First-principles data

formula  space group  method  result
CsGeF3  R3m  r2SCAN+rVV10  Fröhlich electron–LO-phonon coupling constant α for the conduction band 6.33; hole Fröhlich coupling constant α 7.22; mode-averaged longitudinal polar-optical phonon energy 25 meV; static dielectric constant used in the polaron calculation 8.4
IrBO₃  R3̄c, No. 167  r²SCAN  Fröhlich electron–LO-phonon coupling constant α for the conduction band 0.57; Eb of the large electron polaron 61.2 meV; mode-averaged longitudinal polar-optical phonon energy 110 meV; high-frequency dielectric constant ε∞ used in the polaron model 6.05; static dielectric constant used in the polaron calculation 7.4
Be2BrF3  C2  r²SCAN  Fröhlich electron–LO-phonon coupling constant α for the conduction band 2.00; Eb of the large electron polaron 166.2 meV; hole Fröhlich coupling constant α 6.48; mode-averaged longitudinal polar-optical phonon energy 81 meV; high-frequency dielectric constant ε∞ used in the polaron model 2.13; static dielectric constant used in the polaron calculation 4.0
BeGeN₂  Pmc2₁, No. 26  r²SCAN  Fröhlich electron–LO-phonon coupling constant α for the conduction band 0.60; Eb of the large electron polaron 64.1 meV; hole Fröhlich coupling constant α 1.23; binding energy of the large hole polaron 132.0 meV; high-frequency dielectric constant ε∞ used in the polaron model 4.90; static dielectric constant used in the polaron calculation 9.2
NbPdBiO₅  Pm, No. 6  r2SCAN+rVV10  Fröhlich electron–LO-phonon coupling constant α for the conduction band 1.42; Eb of the large electron polaron 84.8 meV; hole Fröhlich coupling constant α 2.97; binding energy of the large hole polaron 184.1 meV; mode-averaged longitudinal polar-optical phonon energy 57 meV; static dielectric constant used in the polaron calculation 22.2
Ge4Ir4Sb2S7  Cmc21  GGA-PBEsol  Fröhlich electron–LO-phonon coupling constant α for the conduction band 0.36; Eb of the large electron polaron 11.2 meV; phonon-renormalised electron mass (Fröhlich polaron) 0.681 mₑ; high-frequency dielectric constant ε∞ used in the polaron model 14.15; static dielectric constant used in the polaron calculation 19.3; mode-averaged longitudinal polar-optical phonon energy 30 meV
Rb₅BrF₄  R3̄m, No. 166  r²SCAN  Fröhlich electron–LO-phonon coupling constant α for the conduction band 4.36; Eb of the large electron polaron 135.1 meV; hole Fröhlich coupling constant α 12.60; mode-averaged longitudinal polar-optical phonon energy 29 meV; high-frequency dielectric constant ε∞ used in the polaron model 2.19; static dielectric constant used in the polaron calculation 6.2
GaInO₃ II  -  r²SCAN  Fröhlich electron–LO-phonon coupling constant α for the conduction band 1.05; Eb of the large electron polaron 74.7 meV; hole Fröhlich coupling constant α 3.40; binding energy of the large hole polaron 253.6 meV; mode-averaged longitudinal polar-optical phonon energy 70 meV; high-frequency dielectric constant ε∞ used in the polaron model 4.09
Al₂CaTe₄  P4/nbm, No. 125  r2SCAN+rVV10  Fröhlich electron–LO-phonon coupling constant α for the conduction band 0.76; Eb of the large electron polaron 19.1 meV; hole Fröhlich coupling constant α 1.05; binding energy of the large hole polaron 26.8 meV; mode-averaged longitudinal polar-optical phonon energy 25 meV; static dielectric constant used in the polaron calculation 12.4
vacancy-ordered double perovskite Rb2SnBr6  Fm-3m  r2SCAN+rVV10  Fröhlich electron–LO-phonon coupling constant α for the conduction band 2.83; Eb of the large electron polaron 40.4 meV; hole Fröhlich coupling constant α 6.15; mode-averaged longitudinal polar-optical phonon energy 14 meV; static dielectric constant used in the polaron calculation 6.8
LiSrP  P63/mmc  r²SCAN  Fröhlich electron–LO-phonon coupling constant α for the conduction band 1.41; Eb of the large electron polaron 47.8 meV; hole Fröhlich coupling constant α 1.25; binding energy of the large hole polaron 42.3 meV; mode-averaged longitudinal polar-optical phonon energy 33 meV; high-frequency dielectric constant ε∞ used in the polaron model 6.96
NaCaP  P4/nmm  GGA-PBEsol  Fröhlich electron–LO-phonon coupling constant α for the conduction band 0.78; Eb of the large electron polaron 27.3 meV; high-frequency dielectric constant ε∞ used in the polaron model 8.25; static dielectric constant used in the polaron calculation 18.7; mode-averaged longitudinal polar-optical phonon energy 34 meV
Mg₃SbBr₃  Pm3̄m, No. 221  r2SCAN+rVV10  Fröhlich electron–LO-phonon coupling constant α for the conduction band 2.08; Eb of the large electron polaron 54.8 meV; hole Fröhlich coupling constant α 3.14; binding energy of the large hole polaron 83.8 meV; mode-averaged longitudinal polar-optical phonon energy 26 meV; static dielectric constant used in the polaron calculation 41.9
SnGeO₃  R3̄, No. 148  r²SCAN  Fröhlich electron–LO-phonon coupling constant α for the conduction band 1.98; Eb of the large electron polaron 141.3 meV; hole Fröhlich coupling constant α 1.47; binding energy of the large hole polaron 105.1 meV; high-frequency dielectric constant ε∞ used in the polaron model 4.12; static dielectric constant used in the polaron calculation 9.0
Rb₂TeSe₄  C2/m, No. 12  r2SCAN+rVV10  Fröhlich electron–LO-phonon coupling constant α for the conduction band 1.80; Eb of the large electron polaron 32.0 meV; mode-averaged longitudinal polar-optical phonon energy 17 meV; static dielectric constant used in the polaron calculation 14.3
silicon mononitride (SiN)  Cmc2₁, No. 36  r²SCAN  Fröhlich electron–LO-phonon coupling constant α for the conduction band 0.77; Eb of the large electron polaron 83.2 meV; hole Fröhlich coupling constant α 0.79; binding energy of the large hole polaron 86.8 meV; high-frequency dielectric constant ε∞ used in the polaron model 4.68; static dielectric constant used in the polaron calculation 7.6